Relaxed structures from a DFT study of these cases:
- a 2-atom Fe cluster on TiN(111), with a full layer of F in the places of the next N
- a single Fe adatom on TiN(111), with a full layer of F in the places of the next N
- a 3-atom Fe cluster on TiN(111), with a full layer of F in the places of the next N
- a 4-atom Fe cluster on TiN(111), with a full layer of F in the places of the next N
- a 5-atom Fe cluster on TiN(111), with a full layer of F in the places of the next N
- a 6-atom Fe cluster on TiN(111), with a full layer of F in the places of the next N

They can include metastable forms and reference structures, such as a clean host or a free molecule. Learned potentials proposed many of the starting structures, and made any amorphous part.

A slab (F12Fe2N36O12Ti48, net moment 6.6 μB), relaxed in r2SCAN+rVV10 with the first 48 atoms held:
110
Lattice="10.3475 0 0 -5.1737 8.9612 0 0 0 27.9" pbc="T T F"
O 1.725 0 2
O 6.898 0 2
O -0.862 1.494 2
O 4.311 1.494 2
O 1.725 2.987 2
O 6.898 2.987 2
O -0.862 4.481 2
O 4.311 4.481 2
O -3.449 5.974 2
O 1.725 5.974 2
O -0.862 7.468 2
O 4.311 7.468 2
Ti 3.449 0 2.95
Ti 8.623 0 2.95
Ti 0.862 1.494 2.95
Ti 6.036 1.494 2.95
Ti -1.725 2.987 2.95
Ti 3.449 2.987 2.95
Ti 0.862 4.481 2.95
Ti 6.036 4.481 2.95
Ti -1.725 5.974 2.95
Ti 3.449 5.974 2.95
Ti -4.312 7.468 2.95
Ti 0.862 7.468 2.95
N 0 0 4.17
N 5.174 0 4.17
N 2.587 1.494 4.17
N 7.761 1.494 4.17
N 0 2.987 4.17
N 5.174 2.987 4.17
N -2.587 4.481 4.17
N 2.587 4.481 4.17
N 0 5.974 4.17
N 5.174 5.974 4.17
N -2.587 7.468 4.17
N 2.587 7.468 4.17
Ti 1.725 0 5.389
Ti 6.898 0 5.389
Ti -0.862 1.494 5.389
Ti 4.311 1.494 5.389
Ti 1.725 2.987 5.389
Ti 6.898 2.987 5.389
Ti -0.862 4.481 5.389
Ti 4.311 4.481 5.389
Ti -3.449 5.974 5.389
Ti 1.725 5.974 5.389
Ti -0.862 7.468 5.389
Ti 4.311 7.468 5.389
N 3.445 0.002 6.623
N 0.866 1.494 6.624
N 6.036 1.494 6.632
N -1.723 2.992 6.623
N 3.446 2.986 6.623
N 0.863 4.481 6.637
N 6.039 4.484 6.623
N -1.726 5.972 6.624
N 3.448 5.978 6.624
N -4.311 7.468 6.637
N 0.866 7.466 6.623
N 3.45 8.958 6.623
Ti -0.006 0.011 7.873
Ti 2.589 1.494 7.869
Ti 7.779 1.494 7.865
Ti -0.005 2.977 7.875
Ti 5.164 3.003 7.867
Ti -2.586 4.481 7.868
Ti 2.6 4.482 7.873
Ti -0.007 5.985 7.873
Ti 5.167 5.965 7.873
Ti -2.575 7.467 7.875
Ti 2.587 7.469 7.87
Ti -0.01 8.946 7.865
N -0.859 1.494 9.023
N 4.31 4.484 9.024
N -0.864 7.466 9.023
N 1.738 0.011 9.11
N 4.292 1.495 9.095
N 1.738 2.977 9.109
N 6.908 3.005 9.094
N -0.878 4.476 9.11
N 1.728 5.991 9.109
N 6.903 5.959 9.109
N 4.296 7.474 9.11
N 1.735 8.944 9.094
Ti 6.038 1.494 10.107
Ti 8.656 0.059 10.182
Ti 0.797 1.493 10.182
Ti 8.654 2.93 10.182
Ti 3.479 3.044 10.181
Ti 0.863 4.482 10.174
Ti 5.974 4.484 10.18
Ti 3.482 5.919 10.183
Ti -1.69 6.031 10.182
Ti -4.312 7.468 10.174
Ti 0.798 7.468 10.181
Ti -1.691 8.907 10.182
F 2.599 1.494 11.368
F 7.754 4.47 11.369
F 2.58 7.479 11.369
F 7.65 1.496 11.542
F 5.234 2.9 11.55
F 0.006 3.005 11.461
F 2.569 4.478 11.463
F 0.014 5.961 11.463
F 5.187 5.988 11.463
F -2.605 7.473 11.461
F 5.181 8.944 11.463
F 5.235 0.092 11.554
Fe 5.989 1.504 13.129
Fe 5.894 1.534 15.223

A slab (F12Fe2N36O12Ti48, net moment 4.2 μB), relaxed in r2SCAN+rVV10 with the first 48 atoms held:
110
Lattice="10.3475 0 0 -5.1737 8.9612 0 0 0 27.9" pbc="T T F"
O 1.725 0 2
O 6.898 0 2
O -0.862 1.494 2
O 4.311 1.494 2
O 1.725 2.987 2
O 6.898 2.987 2
O -0.862 4.481 2
O 4.311 4.481 2
O -3.449 5.974 2
O 1.725 5.974 2
O -0.862 7.468 2
O 4.311 7.468 2
Ti 3.449 0 2.95
Ti 8.623 0 2.95
Ti 0.862 1.494 2.95
Ti 6.036 1.494 2.95
Ti -1.725 2.987 2.95
Ti 3.449 2.987 2.95
Ti 0.862 4.481 2.95
Ti 6.036 4.481 2.95
Ti -1.725 5.974 2.95
Ti 3.449 5.974 2.95
Ti -4.312 7.468 2.95
Ti 0.862 7.468 2.95
N 0 0 4.17
N 5.174 0 4.17
N 2.587 1.494 4.17
N 7.761 1.494 4.17
N 0 2.987 4.17
N 5.174 2.987 4.17
N -2.587 4.481 4.17
N 2.587 4.481 4.17
N 0 5.974 4.17
N 5.174 5.974 4.17
N -2.587 7.468 4.17
N 2.587 7.468 4.17
Ti 1.725 0 5.389
Ti 6.898 0 5.389
Ti -0.862 1.494 5.389
Ti 4.311 1.494 5.389
Ti 1.725 2.987 5.389
Ti 6.898 2.987 5.389
Ti -0.862 4.481 5.389
Ti 4.311 4.481 5.389
Ti -3.449 5.974 5.389
Ti 1.725 5.974 5.389
Ti -0.862 7.468 5.389
Ti 4.311 7.468 5.389
N 0.865 1.483 6.623
N 6.036 1.494 6.604
N -1.71 3.002 6.616
N 3.445 2.987 6.625
N 0.863 4.478 6.624
N 6.041 4.501 6.616
N -1.723 5.977 6.633
N 3.439 5.971 6.623
N 0.852 7.465 6.621
N 6.034 7.467 6.624
N -1.722 8.951 6.621
N 3.451 8.958 6.625
Ti 2.59 1.479 7.844
Ti 7.763 1.522 7.825
Ti 5.197 3.002 7.825
Ti 2.572 7.463 7.845
Ti 5.187 0.022 7.855
Ti 0.024 2.981 7.855
Ti 2.569 4.472 7.894
Ti 7.759 4.478 7.874
Ti 0.023 5.962 7.873
Ti 5.156 5.992 7.855
Ti -2.608 7.481 7.873
Ti 5.175 8.941 7.894
N 6.905 2.999 8.995
N -0.85 1.495 9.054
N 4.316 1.469 9.062
N 1.7 3.027 9.12
N -0.847 4.473 9.126
N 4.307 4.492 9.054
N 1.699 5.957 9.084
N 6.884 5.984 9.126
N -0.856 7.479 9.064
N 4.359 7.466 9.12
N -3.451 8.93 9.084
N 1.701 8.953 9.061
Ti 8.585 0.006 10.121
Ti 0.903 1.474 10.144
Ti 6.072 1.557 10.12
Ti 3.474 2.958 10.121
Ti 8.578 2.953 10.134
Ti 6.028 4.425 10.134
Ti 3.412 6 10.144
Ti 0.823 7.4 10.246
Ti -1.764 8.893 10.246
Ti -1.692 6.029 10.271
Ti 0.818 4.576 10.395
Ti -4.207 7.477 10.395
F 10.209 0.146 11.349
F 5.269 0.165 11.348
F -0.083 2.839 11.33
F 2.783 4.434 11.349
F 5.087 5.828 11.33
F 7.746 1.482 11.395
F 2.612 1.552 11.419
F 5.171 2.969 11.396
F 7.699 4.374 11.382
F 2.625 7.519 11.419
Fe -0.203 6.313 12.245
Fe -2.191 7.465 12.246
F 0.733 4.768 12.507
F -3.997 7.496 12.507

A slab (F12Fe2N36O12Ti48, net moment 6.4 μB), relaxed in RPBE with the first 48 atoms held:
110
Lattice="10.3475 0 0 -5.1737 8.9612 0 0 0 27.9" pbc="T T F"
O 1.725 0 2
O 6.898 0 2
O -0.862 1.494 2
O 4.311 1.494 2
O 1.725 2.987 2
O 6.898 2.987 2
O -0.862 4.481 2
O 4.311 4.481 2
O -3.449 5.974 2
O 1.725 5.974 2
O -0.862 7.468 2
O 4.311 7.468 2
Ti 3.449 0 2.95
Ti 8.623 0 2.95
Ti 0.862 1.494 2.95
Ti 6.036 1.494 2.95
Ti -1.725 2.987 2.95
Ti 3.449 2.987 2.95
Ti 0.862 4.481 2.95
Ti 6.036 4.481 2.95
Ti -1.725 5.974 2.95
Ti 3.449 5.974 2.95
Ti -4.312 7.468 2.95
Ti 0.862 7.468 2.95
N 0 0 4.17
N 5.174 0 4.17
N 2.587 1.494 4.17
N 7.761 1.494 4.17
N 0 2.987 4.17
N 5.174 2.987 4.17
N -2.587 4.481 4.17
N 2.587 4.481 4.17
N 0 5.974 4.17
N 5.174 5.974 4.17
N -2.587 7.468 4.17
N 2.587 7.468 4.17
Ti 1.725 0 5.389
Ti 6.898 0 5.389
Ti -0.862 1.494 5.389
Ti 4.311 1.494 5.389
Ti 1.725 2.987 5.389
Ti 6.898 2.987 5.389
Ti -0.862 4.481 5.389
Ti 4.311 4.481 5.389
Ti -3.449 5.974 5.389
Ti 1.725 5.974 5.389
Ti -0.862 7.468 5.389
Ti 4.311 7.468 5.389
N 3.449 0 6.667
N 8.626 0.001 6.658
N 0.861 1.49 6.658
N 6.035 1.497 6.657
N -1.725 2.987 6.667
N 3.451 2.988 6.658
N 0.861 4.483 6.657
N 6.035 4.479 6.659
N -1.721 5.974 6.658
N 3.449 5.974 6.667
N -4.312 7.47 6.657
N 0.86 7.465 6.659
Ti 5.183 0.004 7.924
Ti 2.583 1.502 7.925
Ti 7.753 1.486 7.926
Ti 0.01 2.988 7.918
Ti 5.173 2.986 7.92
Ti -2.59 4.491 7.924
Ti 2.58 4.474 7.926
Ti 0.002 5.971 7.929
Ti 5.184 5.978 7.926
Ti -2.592 7.458 7.919
Ti 2.582 7.478 7.915
Ti 5.173 8.957 7.927
N 6.899 0.001 9.11
N 1.725 2.988 9.112
N -3.448 5.974 9.114
N 1.716 0 9.178
N 4.316 1.504 9.174
N 9.484 1.478 9.182
N 6.888 2.987 9.179
N -0.858 4.49 9.172
N 4.312 4.478 9.181
N 1.715 5.973 9.181
N -0.85 7.461 9.181
N 4.317 7.476 9.175
Ti 3.449 0.005 10.271
Ti 6.056 1.449 10.274
Ti 0.888 1.542 10.274
Ti -1.72 2.996 10.27
Ti 3.401 2.979 10.274
Ti 0.879 4.432 10.274
Ti 6.064 4.521 10.274
Ti -1.775 5.971 10.275
Ti 3.451 5.978 10.267
Ti -4.285 7.426 10.273
Ti 0.889 7.512 10.274
Ti 3.4 8.954 10.272
F 5.173 2.987 11.528
F 0.008 5.978 11.534
F 5.166 8.957 11.532
F 2.591 1.482 11.607
F 7.77 1.497 11.603
F -0.014 2.987 11.607
F -2.581 4.469 11.607
F 2.594 4.502 11.604
F 5.151 5.977 11.61
F -2.58 7.479 11.601
F -0.008 8.955 11.612
F 2.593 7.455 11.775
Fe 2.641 7.51 13.983
Fe 2.683 7.826 16.011

A slab (F12Fe2N36O12Ti48, net moment 6.5 μB), relaxed in RPBE with the first 48 atoms held:
110
Lattice="10.3475 0 0 -5.1737 8.9612 0 0 0 27.9" pbc="T T F"
O 1.725 0 2
O 6.898 0 2
O -0.862 1.494 2
O 4.311 1.494 2
O 1.725 2.987 2
O 6.898 2.987 2
O -0.862 4.481 2
O 4.311 4.481 2
O -3.449 5.974 2
O 1.725 5.974 2
O -0.862 7.468 2
O 4.311 7.468 2
Ti 3.449 0 2.95
Ti 8.623 0 2.95
Ti 0.862 1.494 2.95
Ti 6.036 1.494 2.95
Ti -1.725 2.987 2.95
Ti 3.449 2.987 2.95
Ti 0.862 4.481 2.95
Ti 6.036 4.481 2.95
Ti -1.725 5.974 2.95
Ti 3.449 5.974 2.95
Ti -4.312 7.468 2.95
Ti 0.862 7.468 2.95
N 0 0 4.17
N 5.174 0 4.17
N 2.587 1.494 4.17
N 7.761 1.494 4.17
N 0 2.987 4.17
N 5.174 2.987 4.17
N -2.587 4.481 4.17
N 2.587 4.481 4.17
N 0 5.974 4.17
N 5.174 5.974 4.17
N -2.587 7.468 4.17
N 2.587 7.468 4.17
Ti 1.725 0 5.389
Ti 6.898 0 5.389
Ti -0.862 1.494 5.389
Ti 4.311 1.494 5.389
Ti 1.725 2.987 5.389
Ti 6.898 2.987 5.389
Ti -0.862 4.481 5.389
Ti 4.311 4.481 5.389
Ti -3.449 5.974 5.389
Ti 1.725 5.974 5.389
Ti -0.862 7.468 5.389
Ti 4.311 7.468 5.389
N 8.622 0.004 6.658
N 0.863 1.493 6.669
N 6.039 1.494 6.659
N 3.448 2.99 6.658
N 8.621 2.984 6.658
N 0.866 4.48 6.658
N 6.036 4.48 6.669
N -1.727 5.977 6.658
N 3.449 5.971 6.658
N -4.307 7.468 6.658
N 0.862 7.469 6.669
N -1.726 8.959 6.658
Ti 5.167 0.011 7.925
Ti 2.598 1.496 7.921
Ti 7.76 1.492 7.926
Ti -0.007 2.995 7.92
Ti 5.166 2.979 7.921
Ti -2.575 4.48 7.923
Ti 2.587 4.481 7.928
Ti -0.007 5.963 7.916
Ti 5.17 5.984 7.919
Ti -2.584 7.468 7.927
Ti 2.6 7.468 7.917
Ti 5.169 8.95 7.923
N 4.311 1.495 9.1
N -0.867 4.481 9.094
N 4.314 7.472 9.094
N 6.905 0.011 9.183
N 9.47 1.487 9.185
N 1.731 3 9.188
N 6.905 2.977 9.185
N 4.297 4.481 9.187
N -3.436 5.984 9.185
N 1.731 5.963 9.181
N -0.874 7.468 9.183
N -3.443 8.95 9.185
Ti 3.48 0.056 10.28
Ti 0.861 1.494 10.272
Ti 5.973 1.496 10.28
Ti 3.488 2.922 10.281
Ti -1.689 3.042 10.279
Ti 0.789 4.478 10.266
Ti 6.035 4.482 10.272
Ti -1.695 5.92 10.281
Ti 3.49 6.036 10.266
Ti 0.86 7.471 10.258
Ti 5.971 7.464 10.279
Ti 3.483 8.91 10.281
F 7.762 1.486 11.518
F -2.58 7.463 11.518
F 0.007 0.013 11.613
F 2.57 1.498 11.614
F 0.013 2.977 11.615
F 5.179 3.004 11.615
F 2.557 4.533 11.578
F 7.746 4.482 11.612
F 5.175 5.958 11.616
F 0.017 8.933 11.613
F 0.085 5.982 11.686
F 2.54 7.402 11.682
Fe 1.729 5.926 13.642
Fe 1.754 5.721 15.691

A slab (F12Fe3N36O12Ti48, net moment 9.1 μB), relaxed in r2SCAN+rVV10 with the first 48 atoms held:
111
Lattice="10.3475 0 0 -5.1737 8.9612 0 0 0 27.9" pbc="T T F"
O 1.725 0 2
O 6.898 0 2
O -0.862 1.494 2
O 4.311 1.494 2
O 1.725 2.987 2
O 6.898 2.987 2
O -0.862 4.481 2
O 4.311 4.481 2
O -3.449 5.974 2
O 1.725 5.974 2
O -0.862 7.468 2
O 4.311 7.468 2
Ti 3.449 0 2.95
Ti 8.623 0 2.95
Ti 0.862 1.494 2.95
Ti 6.036 1.494 2.95
Ti -1.725 2.987 2.95
Ti 3.449 2.987 2.95
Ti 0.862 4.481 2.95
Ti 6.036 4.481 2.95
Ti -1.725 5.974 2.95
Ti 3.449 5.974 2.95
Ti -4.312 7.468 2.95
Ti 0.862 7.468 2.95
N 0 0 4.17
N 5.174 0 4.17
N 2.587 1.494 4.17
N 7.761 1.494 4.17
N 0 2.987 4.17
N 5.174 2.987 4.17
N -2.587 4.481 4.17
N 2.587 4.481 4.17
N 0 5.974 4.17
N 5.174 5.974 4.17
N -2.587 7.468 4.17
N 2.587 7.468 4.17
Ti 1.725 0 5.389
Ti 6.898 0 5.389
Ti -0.862 1.494 5.389
Ti 4.311 1.494 5.389
Ti 1.725 2.987 5.389
Ti 6.898 2.987 5.389
Ti -0.862 4.481 5.389
Ti 4.311 4.481 5.389
Ti -3.449 5.974 5.389
Ti 1.725 5.974 5.389
Ti -0.862 7.468 5.389
Ti 4.311 7.468 5.389
N 3.446 0.007 6.627
N 0.868 1.494 6.623
N 6.037 1.497 6.637
N -1.727 2.991 6.628
N 3.45 2.986 6.62
N 0.863 4.485 6.636
N 6.04 4.481 6.624
N -1.724 5.974 6.621
N 3.448 5.983 6.627
N -4.309 7.472 6.636
N 0.867 7.468 6.625
N 3.448 8.96 6.621
Ti 10.338 0.014 7.864
Ti 2.589 1.508 7.875
Ti 7.774 1.484 7.876
Ti -0.004 2.975 7.869
Ti 5.164 2.996 7.871
Ti -2.584 4.49 7.863
Ti 2.603 4.478 7.857
Ti -0.011 5.987 7.871
Ti 5.178 5.964 7.868
Ti -2.574 7.463 7.871
Ti 2.585 7.48 7.872
Ti -0.003 8.948 7.859
N -0.861 1.494 9.011
N 4.318 4.468 8.999
N -0.871 7.466 9.014
N 1.737 0.012 9.119
N 4.29 1.519 9.119
N 1.735 2.966 9.085
N 6.902 2.999 9.119
N -0.87 4.486 9.115
N -3.435 5.961 9.097
N 1.719 6.002 9.127
N 4.297 7.468 9.113
N 1.739 8.953 9.108
Ti 8.668 0.074 10.178
Ti 0.785 1.509 10.184
Ti 6.032 1.485 10.169
Ti -1.675 2.928 10.184
Ti 3.454 3.076 10.195
Ti 0.884 4.442 10.152
Ti 5.958 4.51 10.183
Ti 3.507 5.892 10.168
Ti -1.717 6.038 10.177
Ti 6.039 7.449 10.175
Ti 0.777 7.518 10.173
Ti -1.675 8.915 10.183
F 2.587 1.509 11.368
F -2.586 4.486 11.361
F 2.621 7.417 11.401
F 7.724 1.491 11.479
F 0.022 3.025 11.49
F 5.183 2.974 11.453
F 0.055 5.903 11.513
F 5.176 6.004 11.491
F -2.598 7.491 11.48
F -5.155 8.945 11.455
F 2.481 4.643 11.594
F 5.131 0.116 11.653
Fe 1.479 6.391 13.073
Fe 0.502 8.374 13.514
Fe 1.686 7.392 15.067

A slab (F12Fe3N36O12Ti48, net moment 9.1 μB), relaxed in r2SCAN+rVV10 with the first 48 atoms held:
111
Lattice="10.3475 0 0 -5.1737 8.9612 0 0 0 27.9" pbc="T T F"
O 1.725 0 2
O 6.898 0 2
O -0.862 1.494 2
O 4.311 1.494 2
O 1.725 2.987 2
O 6.898 2.987 2
O -0.862 4.481 2
O 4.311 4.481 2
O -3.449 5.974 2
O 1.725 5.974 2
O -0.862 7.468 2
O 4.311 7.468 2
Ti 3.449 0 2.95
Ti 8.623 0 2.95
Ti 0.862 1.494 2.95
Ti 6.036 1.494 2.95
Ti -1.725 2.987 2.95
Ti 3.449 2.987 2.95
Ti 0.862 4.481 2.95
Ti 6.036 4.481 2.95
Ti -1.725 5.974 2.95
Ti 3.449 5.974 2.95
Ti -4.312 7.468 2.95
Ti 0.862 7.468 2.95
N 0 0 4.17
N 5.174 0 4.17
N 2.587 1.494 4.17
N 7.761 1.494 4.17
N 0 2.987 4.17
N 5.174 2.987 4.17
N -2.587 4.481 4.17
N 2.587 4.481 4.17
N 0 5.974 4.17
N 5.174 5.974 4.17
N -2.587 7.468 4.17
N 2.587 7.468 4.17
Ti 1.725 0 5.389
Ti 6.898 0 5.389
Ti -0.862 1.494 5.389
Ti 4.311 1.494 5.389
Ti 1.725 2.987 5.389
Ti 6.898 2.987 5.389
Ti -0.862 4.481 5.389
Ti 4.311 4.481 5.389
Ti -3.449 5.974 5.389
Ti 1.725 5.974 5.389
Ti -0.862 7.468 5.389
Ti 4.311 7.468 5.389
N 3.448 0 6.637
N 8.628 0.002 6.624
N 0.861 1.491 6.625
N 6.031 1.496 6.624
N -1.724 2.986 6.637
N 3.451 2.986 6.625
N 0.861 4.482 6.625
N 6.031 4.477 6.625
N -1.72 5.971 6.624
N 3.448 5.972 6.637
N -4.312 7.473 6.624
N 0.861 7.462 6.625
Ti 0.002 0.003 7.868
Ti 2.582 1.501 7.873
Ti 7.752 1.482 7.868
Ti 0.009 2.986 7.874
Ti 5.169 2.986 7.869
Ti 2.581 4.472 7.874
Ti 7.752 4.492 7.869
Ti 0.002 5.97 7.868
Ti 5.187 5.975 7.868
Ti -2.593 7.454 7.869
Ti 2.581 7.48 7.869
Ti 0.014 8.959 7.869
N 6.898 0 9.012
N 1.724 2.987 8.991
N -3.45 5.974 9.011
N 1.709 0.014 9.121
N -0.842 1.488 9.121
N 4.305 1.514 9.121
N 6.865 2.987 9.095
N -0.842 4.485 9.121
N 4.305 4.459 9.121
N 1.709 5.958 9.121
N -0.846 7.439 9.095
N 4.327 7.495 9.095
Ti 8.549 0.009 10.178
Ti 6.065 1.425 10.177
Ti 0.908 1.572 10.207
Ti 3.358 2.986 10.207
Ti 8.581 2.986 10.151
Ti 0.908 4.401 10.207
Ti 6.064 4.549 10.178
Ti -1.798 5.965 10.177
Ti 3.469 6.008 10.152
Ti -4.268 7.408 10.178
Ti 0.907 7.526 10.178
Ti -1.705 8.925 10.151
F 0.006 0.011 11.372
F 5.16 2.987 11.372
F 0.006 5.963 11.372
F 7.757 1.517 11.473
F 7.757 4.456 11.472
F 5.154 5.986 11.474
F -2.566 7.476 11.472
F 2.607 7.457 11.473
F -0.02 8.946 11.473
F 2.696 1.299 11.59
F -0.223 2.985 11.589
F 2.697 4.672 11.59
Fe 2.362 1.877 13.525
Fe 0.444 2.985 13.525
Fe 2.362 4.092 13.525

A slab (F12Fe3N36O12Ti48, net moment 9.2 μB), relaxed in r2SCAN+rVV10 with the first 48 atoms held:
111
Lattice="10.3475 0 0 -5.1737 8.9612 0 0 0 27.9" pbc="T T F"
O 1.725 0 2
O 6.898 0 2
O -0.862 1.494 2
O 4.311 1.494 2
O 1.725 2.987 2
O 6.898 2.987 2
O -0.862 4.481 2
O 4.311 4.481 2
O -3.449 5.974 2
O 1.725 5.974 2
O -0.862 7.468 2
O 4.311 7.468 2
Ti 3.449 0 2.95
Ti 8.623 0 2.95
Ti 0.862 1.494 2.95
Ti 6.036 1.494 2.95
Ti -1.725 2.987 2.95
Ti 3.449 2.987 2.95
Ti 0.862 4.481 2.95
Ti 6.036 4.481 2.95
Ti -1.725 5.974 2.95
Ti 3.449 5.974 2.95
Ti -4.312 7.468 2.95
Ti 0.862 7.468 2.95
N 0 0 4.17
N 5.174 0 4.17
N 2.587 1.494 4.17
N 7.761 1.494 4.17
N 0 2.987 4.17
N 5.174 2.987 4.17
N -2.587 4.481 4.17
N 2.587 4.481 4.17
N 0 5.974 4.17
N 5.174 5.974 4.17
N -2.587 7.468 4.17
N 2.587 7.468 4.17
Ti 1.725 0 5.389
Ti 6.898 0 5.389
Ti -0.862 1.494 5.389
Ti 4.311 1.494 5.389
Ti 1.725 2.987 5.389
Ti 6.898 2.987 5.389
Ti -0.862 4.481 5.389
Ti 4.311 4.481 5.389
Ti -3.449 5.974 5.389
Ti 1.725 5.974 5.389
Ti -0.862 7.468 5.389
Ti 4.311 7.468 5.389
N 3.451 0.002 6.624
N 0.859 1.501 6.627
N 6.034 1.491 6.62
N -1.717 2.987 6.627
N 3.447 2.99 6.636
N 0.861 4.478 6.63
N 6.037 4.483 6.624
N -1.721 5.974 6.636
N 3.451 5.972 6.626
N 0.859 7.468 6.626
N 6.034 7.465 6.62
N 3.448 8.96 6.635
Ti 5.173 0.003 7.865
Ti 2.578 1.491 7.874
Ti 7.753 1.502 7.868
Ti 0.005 2.995 7.88
Ti 5.185 2.987 7.865
Ti 2.576 4.489 7.879
Ti 7.763 4.471 7.874
Ti 0.013 5.97 7.88
Ti 5.176 5.975 7.866
Ti -2.593 7.477 7.865
Ti 2.58 7.457 7.869
Ti -5.163 8.959 7.868
N 6.887 2.988 9.003
N 1.724 5.974 9.026
N -3.443 8.951 9.004
N 6.884 0 9.097
N -0.855 1.508 9.112
N 4.325 1.478 9.095
N 1.704 2.999 9.14
N -0.842 4.469 9.141
N 4.32 4.495 9.11
N 6.878 5.978 9.095
N -0.854 7.482 9.11
N 4.318 7.455 9.097
Ti 3.38 0.009 10.178
Ti 0.91 1.404 10.168
Ti 6.075 1.551 10.176
Ti 3.471 2.965 10.159
Ti 8.521 2.984 10.168
Ti 6.079 4.425 10.178
Ti 0.903 4.55 10.206
Ti -1.755 5.982 10.159
Ti 3.394 5.997 10.175
Ti 0.91 7.432 10.175
Ti -4.281 7.53 10.176
Ti 3.445 8.954 10.169
F 5.176 0.009 11.37
F 5.181 5.981 11.37
F 10.326 0.004 11.473
F 2.595 1.523 11.485
F 7.775 1.478 11.472
F -0.077 2.853 11.459
F 5.16 2.982 11.469
F -2.566 4.503 11.485
F -2.585 7.453 11.469
F 2.603 7.496 11.49
F 2.808 4.459 11.577
F -0.129 6.155 11.576
Fe 0.195 3.326 13.454
Fe 2.112 4.431 13.517
Fe 0.194 5.538 13.516

A slab (F12Fe3N36O12Ti48, net moment 9.2 μB), relaxed in r2SCAN+rVV10 with the first 48 atoms held:
111
Lattice="10.3475 0 0 -5.1737 8.9612 0 0 0 27.9" pbc="T T F"
O 1.725 0 2
O 6.898 0 2
O -0.862 1.494 2
O 4.311 1.494 2
O 1.725 2.987 2
O 6.898 2.987 2
O -0.862 4.481 2
O 4.311 4.481 2
O -3.449 5.974 2
O 1.725 5.974 2
O -0.862 7.468 2
O 4.311 7.468 2
Ti 3.449 0 2.95
Ti 8.623 0 2.95
Ti 0.862 1.494 2.95
Ti 6.036 1.494 2.95
Ti -1.725 2.987 2.95
Ti 3.449 2.987 2.95
Ti 0.862 4.481 2.95
Ti 6.036 4.481 2.95
Ti -1.725 5.974 2.95
Ti 3.449 5.974 2.95
Ti -4.312 7.468 2.95
Ti 0.862 7.468 2.95
N 0 0 4.17
N 5.174 0 4.17
N 2.587 1.494 4.17
N 7.761 1.494 4.17
N 0 2.987 4.17
N 5.174 2.987 4.17
N -2.587 4.481 4.17
N 2.587 4.481 4.17
N 0 5.974 4.17
N 5.174 5.974 4.17
N -2.587 7.468 4.17
N 2.587 7.468 4.17
Ti 1.725 0 5.389
Ti 6.898 0 5.389
Ti -0.862 1.494 5.389
Ti 4.311 1.494 5.389
Ti 1.725 2.987 5.389
Ti 6.898 2.987 5.389
Ti -0.862 4.481 5.389
Ti 4.311 4.481 5.389
Ti -3.449 5.974 5.389
Ti 1.725 5.974 5.389
Ti -0.862 7.468 5.389
Ti 4.311 7.468 5.389
N 3.445 0.004 6.625
N 0.867 1.494 6.622
N 6.035 1.493 6.637
N 3.449 2.982 6.622
N 8.62 2.987 6.627
N 0.86 4.481 6.635
N 6.038 4.479 6.623
N -1.726 5.972 6.624
N 3.448 5.981 6.625
N -4.311 7.468 6.635
N 0.866 7.466 6.625
N 3.446 8.957 6.624
Ti -0.007 0.012 7.861
Ti 2.586 1.5 7.878
Ti 7.768 1.486 7.883
Ti -0.005 2.975 7.876
Ti 5.169 2.992 7.876
Ti -2.587 4.481 7.857
Ti 2.601 4.478 7.855
Ti -0.007 5.982 7.875
Ti 5.176 5.967 7.874
Ti -2.578 7.465 7.875
Ti 2.582 7.47 7.874
Ti -0.006 8.946 7.857
N -0.86 1.496 9.014
N 4.321 4.469 8.998
N -0.871 7.466 9.01
N 1.74 0.01 9.11
N 4.288 1.514 9.119
N 1.731 2.963 9.093
N 6.902 2.997 9.112
N -0.873 4.48 9.114
N -3.437 5.958 9.103
N 1.72 6.002 9.12
N 4.294 7.459 9.113
N 1.736 8.949 9.114
Ti 0.886 4.453 10.15
Ti 8.679 0.07 10.18
Ti 0.791 1.486 10.182
Ti 6.029 1.491 10.17
Ti 8.655 2.925 10.181
Ti 3.457 3.08 10.2
Ti 5.966 4.492 10.181
Ti 3.49 5.878 10.168
Ti -1.71 6.036 10.178
Ti -4.309 7.464 10.172
Ti 0.778 7.506 10.171
Ti -1.682 8.909 10.182
F 2.587 1.504 11.371
F -2.587 4.482 11.367
F 2.618 7.408 11.404
F 7.722 1.477 11.477
F 0.02 3.014 11.467
F 5.178 2.967 11.464
F 0.051 5.895 11.52
F 5.174 5.997 11.469
F -2.603 7.48 11.48
F -5.16 8.938 11.472
F 5.133 0.106 11.646
F 2.476 4.631 11.607
Fe 1.493 6.387 13.079
Fe 0.489 8.354 13.51
Fe 1.723 7.412 15.05
